formula, case, method, remark, E_B(Ni 2p3/2) − E_B(substrate Ni 2p3/2) [eV]
clean NiSi(010) surface (indexed in Pnma with b as the shortest axis), "surface Ni atom (bonded to 4 Si, and to S of the adsorbate; 0.3 Å above the adsorbate-free surface's top heavy atom) beside intact adsorbed BuSH, 0.89 nm⁻² coverage", PBEsol ΔSCF on r²SCAN+rVV10 geometries, "its lab check passed, but had no case like this; the thin slab distorts; the surface is metastable, as it has a lower form; at best metastable, as a reacted form is lower", -0.61